DFT results

Cu2NiZr3 [Cmmm] / DFT (r2SCAN) / states at the Fermi level per eV per atom of its element (Zr 4d): 1.15 / states at the Fermi level per eV per atom of its element (Ni 3d): 0.61 / states at the Fermi level per eV per atom of its element (Cu 3d): 0.18
Na3HF2 [Immm] / hybrid DFT (HSE06) / theoretical band gap: 5.86 eV
Ag2La4Ru [C2/m] / DFT (r2SCAN) / mean Bader charge (La): 1.04 e / mean Bader charge (Ru): -1.84 e / mean Bader charge (Ag): -1.16 e
F6GaRbSr [P312] / DFT (r2SCAN) / hole mass (along c): 43 m_e